α-cristobalite SiO2(101) surface with 4.9 single silanol groups per nm², band of the O-H stretch of hydrogen-bonded OH bonded to Hf and Si (one mode per cell) at the reacting site before the step O-HfCl3* + HCOOH → O-HfCl2(O2CH)* + HCl (earlier: HfCl4 binds at O-H and loses Cl as HCl), slab model with a cell area of 1.6 nm² by r2SCAN+rVV10 → mean length of the stretching bonds 0.978 Å, Cartesian force constant between the bond's two atoms (along the bond) 42.9 eV/Å², hydrogen-bond length from H to O 2.15 Å
elementary step CH2CH(CH2)O* + O* → CH2CH(CH)O* + OH* on Pt(111) by r2SCAN+rVV10//rev-vdW-DF2 (remark: not checked against measurements) → reaction energy (each species adsorbed separately) 0.60 eV
amorphous Ga2O3, O atom (bonded to 3 Ga; 2.46 Å from the defect) at an O vacancy with one H 2.9 Å away (charge -1; as H on metal; the missing O was bonded to 3 Ga; the metals nearest to the vacant site are Ga at 1.3 Å, Ga at 1.6 Å, Ga at 2.6 Å, Ga at 3.5 Å and Ga at 3.5 Å) by r²SCAN (remark: not checked against measurements; a learned potential made the glass; metals trap two of the electrons; without the cell's charged background, about 0.2 eV higher per unit of positive charge; with the core hole its sign may differ) → initial-state O 1s binding-energy shift (relative to its element's mean in the defect-free film) -0.67 eV, initial-state O 1s binding-energy shift (relative to the same atom without the defect) -0.02 eV
V_Ga near the interface of Al2SiO5 with the (0001) face of GaN, 3.5 Å into GaN from interface 1, Ga-polarity (0001) face of GaN touching Al2SiO5, 4 bonds to N by HSE06 (remark: one site in one model) → net spin moment (charge state +1) 0.00 μB, shortest distance across the vacancy, N-N (charge state +1) 1.23 Å
hydroxylated α-Al2O3(0001) with 15.3 bridging OH/nm², reaction O-AlBr2* + H2O → O-AlBr(OH)* + HBr (co-reactant's ligand exchange; following O-H* + AlBr3 → O-AlBr2* + HBr; the grafted Al is bonded to one O and two OH of the surface), 1.37 nm² simulation cell by rev-vdW-DF2//r2SCAN+rVV10 (remark: not checked against measurements) → adsorption energy before reaction (negative if bound) -0.69 eV
hexagonal La2O3 [P-3m1], lanthanum monovacancy complexed with fluorine incorporated on the oxygen sublattice, charge -3, spin 1/2, on the O site with 4 La at a mean 2.39 Å, about Cs symmetry, nucleus: F with 3 La at 2.48 to 2.49 Å, part of the defect, 2.48 Å from the atom with the most spin by HSE06 (remark: in a test radical the isotropic part was over 25% off the all-electron value) → isotropic ¹⁹F hyperfine coupling a 22.3 MHz, axial ¹⁹F hyperfine coupling b (A∥ = a + 2b) 26.9 MHz
m-ZrO2, oxygen monovacancy complexed with lanthanum incorporated on the zirconium sublattice, charge +2, spin 1/2, on the O site with 3 Zr at a mean 2.09 Å, about C1 symmetry, nucleus: O with 3 Zr at 2.04 to 2.16 Å, 2.77 Å from the atom with the most spin by HSE06 → net p spin on the atom (in its PAW sphere) 0.034 electrons
antiparallel bilayer of Bi2Se3 sliding from AbCaB CbAcB to AbCaB AcBaC stacking, stacking notation starts at the bottom, capitals mark anions by optB86b-vdW (remark: not checked against measurements; sensitive to the choice of valence shells) → interlayer binding energy 21.89 meV/Å², sliding barrier 29.01 meV per unit cell, sliding barrier per area 1.963 meV/Å², peak interlayer shear stress 420 MPa
MgZnO2 (Pmc21) with Ge on 6.25% of the Mg sites (1.3×10²¹ cm⁻³), ordered alloy, periodic array of neutral dopants, at the undoped r2SCAN lattice, no spin-orbit coupling by r²SCAN (remark: not checked against measurements; the valence band edge is ill-defined) → calculated mean energy of the second-lowest impurity band in the gap (above the valence band edge) 1.43 eV, calculated bottom of the second-lowest impurity band in the gap (above the valence band edge) 1.25 eV, calculated top of the second-lowest impurity band in the gap (above the valence band edge) 1.46 eV, filling of the second-lowest impurity band in the gap 100 %, share on Ge of the second-lowest impurity band in the gap 29 %, share on Ge's neighbors of the second-lowest impurity band in the gap 53 %
single cobalt adatom on Cu(111) whose surface layer is a quarter Ru by RPBE (remark: not checked against measurements; the slab's magnetism may be an artefact; the added element's arrangement is assumed) → hopping diffusion barrier in the easiest direction 0.652 eV
reaction of the HF2⁻ anion with Ge(OH)3–OGe(OH)3 (model compound for GeO2) that cleaves the Ge–O linkage in water, cluster-continuum, 1 added explicit waters, etchant at 1 M, addition–elimination via an adduct by r2SCAN-D4/SMD//B3LYP-D4 (remark: this method missed its lab check; with so few waters the barrier may be far off) → Gibbs energy barrier at 25 °C (largest rise from the reactants or any minimum reached first) 21.3 kJ/mol, log10 of the Eyring rate per bond in s⁻¹ (25 °C, 1 mol/L of etchant) 9.1
initially bare W(110), then modified (added O: 4.7 per nm²), recoil ejection of WO2 from the surface, kick along the outward normal to the group WO2 as a whole with ligands that it shared with its neighbours, which has 10 W-W and 4 O-W bonds to the surface and whose W lies 1.15 Å below the highest atom, 0.85 nm² cell at 0 K, one trajectory after a recoil of 14.04 eV, the departing fragment being the kicked atoms with any ligands that hung on them, less any that have broken away by r2SCAN molecular dynamics → magnetic moment within the departing fragment's atomic spheres (at 15.47 fs) 0.00 μB, magnetic moment within the departing fragment's atomic spheres (at 34.3 fs) 0.00 μB, magnetic moment within the departing fragment's atomic spheres (at 54.7 fs) 2.14 μB, magnetic moment within the departing fragment's atomic spheres (at 75.7 fs) 2.96 μB, magnetic moment within the departing fragment's atomic spheres (at 99.7 fs) 2.86 μB, magnetic moment within the departing fragment's atomic spheres (at 137.82 fs) 4.13 μB
amorphous InGaZnO4, O atom (bonded to 3 In and 1 Ga; 3.56 Å from the defect) at an O vacancy with one H 2.6 Å away (charge -1; as H on metal; the missing O was bonded to 1 In, 1 Ga and 1 Zn; the metals nearest to the vacant site are In at 1.5 Å, Ga at 1.6 Å, Ga at 2.6 Å, Ga at 3.5 Å and Ga at 3.6 Å) by r²SCAN (remark: not checked against measurements; a learned potential made the glass; the structure isn't a minimum in HSE06; metals trap two of the electrons, and in HSE06 such forms are almost never as stable as charge +1; without the cell's charged background, about 0.2 eV higher per unit of positive charge; with the core hole its sign may differ) → initial-state O 1s binding-energy shift (relative to its element's mean in the defect-free film) 0.22 eV, initial-state O 1s binding-energy shift (relative to the same atom without the defect) 0.02 eV
cubic Sc2O3 [Ia-3], oxygen monovacancy complexed with magnesium incorporated on the scandium sublattice, most favourable atomic arrangement for each defect charge by HSE06 (remark: the supercell may bias an open shell's anisotropy; not checked against measurements) → slope of the formation energy with tensile biaxial strain in the (001) plane (charge 0, minimum over orientations) 11 meV/%, slope of the formation energy with tensile biaxial strain in the (001) plane (charge 0, maximum over orientations) 24 meV/%, slope of the formation energy with tensile strain under uniaxial stress along [110] (charge 0, minimum over orientations) -9 meV/%, slope of the formation energy with tensile strain under uniaxial stress along [110] (charge 0, maximum over orientations) 21 meV/%
the gas-phase protolysis Rh(MeCp)(chd) + CH3CH2OH → Rh(CH3CH2O)(chd) + MeCpH, MeCpH: 1-methylcyclopentadiene, chd: 1,3-cyclohexadiene by transition-state theory with Eckart tunneling on PW6B95-D3(BJ)//ωB97X-D3(BJ) (remark: the same calculation in ωB97M-V missed its lab check on rates) → log10 of the rate constant in cm³ molecule⁻¹ s⁻¹ (100 °C, high-pressure limit) -34.5, log10 of the rate constant in cm³ molecule⁻¹ s⁻¹ (200 °C, high-pressure limit) -30.5, log10 of the rate constant in cm³ molecule⁻¹ s⁻¹ (300 °C, high-pressure limit) -27.8, log10 of the rate constant in cm³ molecule⁻¹ s⁻¹ (400 °C, high-pressure limit) -25.9
NH2/NH-terminated β-Si3N4(0001) with 6.0 NH2 nm⁻² and 6.0 NH nm⁻², N atom (in C8H21N3Ta; bonded to 2 C and Ta) of the adsorbed product of the step N-Ta(NtBu)(NEt2)2* + NH3 → N-Ta(NtBu)(NH2)(NEt2)* + HNEt2 (earlier: Ta(NtBu)(NEt2)3 binds at N-H and loses NEt2 as HNEt2), adsorbed at a surface density of 0.67 × 10¹⁴ per cm² by r2SCAN ΔSCF on r2SCAN+rVV10 geometries (remark: its lab check passed, but had no case like this; the product may have lower forms) → core-level N 1s binding energy (from the vacuum level of the adsorbate-free surface, calibrated to one measured line) 402.16 eV, core-level N 1s binding-energy shift (relative to the substrate's own line) 1.74 eV, initial-state part of the N 1s shift (relative to the substrate's own line) 1.58 eV, final-state (screening) part of the N 1s shift (relative to the substrate's own line) 0.16 eV
wurtzite GaN [P63mc], As on N's site next to interstitial Be, charge +2, Cs symmetry, atom: the defect's Be, with 3 N and 6 Ga as neighbours by r²SCAN → on-site force constant (stiffest axis, with all other atoms held) 15.5 eV/Å², on-site force constant (middle axis, with all other atoms held) 14.6 eV/Å², on-site force constant (softest axis, with all other atoms held) 6.35 eV/Å²
initially bare Si(100), with buckled dimers (p(2×2)), then modified (added Cl: 13.5 per nm²), recoil ejection of SiCl3 from the surface, kick along the outward normal to the group SiCl3 as a whole, which has 1 Si-Si bond to the surface and whose Si lies 1.88 Å below the highest atom, 1.18 nm² cell at 0 K by r2SCAN molecular dynamics (remark: this method missed its lab check on differences between elements' cohesive energies; may be off, as the trajectory didn't conserve energy well; the threshold for a recoil of one of its atoms alone could be quite different) → threshold recoil energy (at which the Si leaves as Si2Cl5) 3.36 eV
V_Ge center in the near-interface region of SiO2-on-Si0.75Ge0.25(110) with Si0.75Ge0.25 strained in plane to Si, in Si0.75Ge0.25, 2.8 Å from interface 1, bonded to 4 Si atoms by HISS (remark: one site in one model; a metastable level in HSE06; the defect moves or rebonds away from this site; a nearby site is lower; a lower state of another sort isn't counted; the same calculation in HSE06 missed its lab check) → transition level above valence band of Si0.75Ge0.25 (+2/+1) 0.03 eV
4H-SiC, rhodium incorporated on the carbon sublattice, 4H crystal, defect of charge -1, Rh sitting off the k-type C lattice site, carrier-phonon scattering omitted, orientation-averaged by PBEsol (partly with r2SCAN force constants) + T-matrix and Boltzmann transport (remark: the same calculation in r2SCAN missed its lab check on dopants that give free carriers; the defect's scattering is probably a little low; rough, as it's largely extrapolated to long waves; from a small supercell, whose images affect the defect strongly) → lattice thermal conductivity at 300 K (1e21 defects/cm³) 45.7 W/(m K)
bixbyite In2O3, titanium incorporated on the indium sublattice complexed with carbon incorporated on the oxygen sublattice, charge +2, C1 symmetry, local vibrational mode: the highest of 2, mainly a stretch of O-C by HSE06 at r2SCAN's lattice (remark: its lab check passed, but had no case like this) → harmonic wavenumber 1110 cm-1
N1 Ta1 [P-62m], vacancy-assisted potassium migration, Ta-site substitutional–vacancy pair, vacancy also on the Ta site by r²SCAN (remark: this method missed its lab check; may not be converged with the cell's size) → activation energy of diffusion at a fixed vacancy concentration 4.21 eV
amorphous Ga-Zn oxide (Ga:Zn = 1:1), Ga atom (neighbours O at 1.84, 1.85, 1.89 and 1.94 Å; nearest metal Zn at 3.00 Å; 4.5 Å from the defect) at an O vacancy holding one H (charge 0; as H on metal; the missing O was bonded to 1 Ga and 3 Zn; nearest metals Zn at 1.9 Å, Zn at 2.1 Å, Ga at 2.1 Å, Zn at 3.0 Å and Ga at 3.3 Å) by HSE06 on r2SCAN geometries (remark: not checked against measurements; a learned potential made the glass; the structure isn't a minimum in HSE06; it may ionize in a larger cell; this method's Ga and In couplings were 30 to 70% too small in two measured radicals; the isotropic part lacks core polarization; this form is never the stable one in HSE06) → isotropic ⁶⁹Ga hyperfine coupling 138 MHz, principal ⁶⁹Ga hyperfine value (smallest in size) 138 MHz, principal ⁶⁹Ga hyperfine value (middle in size) 138 MHz, principal ⁶⁹Ga hyperfine value (largest in size) 140 MHz
m-HfO2, niobium incorporated on the hafnium sublattice complexed with magnesium incorporated on the hafnium sublattice, charge -2, spin 1/2, about C1 symmetry, nucleus: Nb with 7 O at 1.92 to 2.31 Å, part of the defect and with the most spin by HSE06 (remark: transition-metal guests' couplings missed their lab check; much of the isotropic part may be the PAW potential's error; the PAW potential put a test molecule's isotropic part far off; the orbital term is left out, and may be large) → isotropic ⁹³Nb hyperfine coupling a -251 MHz
[1-210]-tilt symmetric grain boundary on (10-16) in hcp-Ti by r²SCAN → shortest Ti-Ti distance 2.61 Å
Ge vacancy near the GeO2/Ge(001) interface, in Ge, 7.9 Å from interface 1, site coordinated by 4 Ge, EF at the Ge VBM, chemical potential referenced to Ge by HSE06 (remark: one site in one model; not converged with the cell's size; not checked against measurements) → formation energy (charge +1) 3.45 eV, formation energy (charge -1) 3.14 eV, formation energy (charge -2) 3.31 eV, formation energy (charge -3) 4.00 eV
SiCl4 on Si-precovered (15.3 nm⁻²) Ni-terminated δ-Ni2Si(100), b<a<c, periodic surface cell of 1.05 square nanometres by RPBE//rev-vdW-DF2 (remark: the same calculation in rev-vdW-DF2 missed its lab check on clean surfaces) → adsorption energy (negative if bound) 0.27 eV
excess Bi atom in non-crystalline Ru72B28, largest-void insertion with ionic relaxation, mean of the per-site values by r²SCAN (remark: this method missed its lab check; a learned potential made the glass; some hops end in hardly any well; single hops understate the barrier to diffusion) → barrier of the easiest single hop 2.42 eV
the reaction CH2C(O)CHC(CH2)O* → CH2C(O)CHC(CH)O* + H* on Rh(100) by RPBE//rev-vdW-DF2 (remark: not checked against measurements) → reaction energy (each species adsorbed separately) 0.25 eV
diamond(100)-(2×1):H (one H on each dimer atom) with 4.0 HF/nm² adsorbed, reaction HF(g) → HF(surface, split or whole), in-plane supercell area: 1.01 nm2 by rev-vdW-DF2//r2SCAN+rVV10 (remark: r2SCAN+rVV10 missed its lab check on metals; a rebuilt layer, which a real surface needn't reach) → mean reaction energy (from zero up to this coverage) -0.02 eV, mean reaction energy (from 3.0 per nm² up to this coverage) -0.43 eV
amorphous ternary oxide containing indium and zinc in a mole ratio of 5 to 1, O atom (bonded to 3 In; 3.24 Å from the defect) at interstitial H (charge -1; as a hydroxyl; nearest metals Zn at 2.4 Å, Zn at 2.4 Å, Zn at 2.5 Å, In at 2.5 Å and In at 3.1 Å) by r²SCAN (remark: not checked against measurements; a learned potential made the glass; metals trap two of the electrons, and in HSE06 such forms are almost never as stable as charge +1; includes a lasting rearrangement of the glass; without the cell's charged background, about 0.2 eV higher per unit of positive charge; with the core hole its sign may differ) → initial-state O 1s binding-energy shift (relative to its element's mean in the defect-free film) -0.43 eV, initial-state O 1s binding-energy shift (relative to the same atom without the defect) 0.07 eV
the gas-phase abstraction Rh(EtCp)(cod) + H → Rh(cyclo[C(CH2CH2)CHCHCHCH])(cod) + H2, cod: 1,5-cyclooctadiene by ωB97X-D3(BJ) → activation entropy at 298 K and 1 bar (from separated reactants, doublet path) -97.1 J/(mol K), zero-point contribution to the activation enthalpy (from separated reactants, doublet path) -6.7 kJ/mol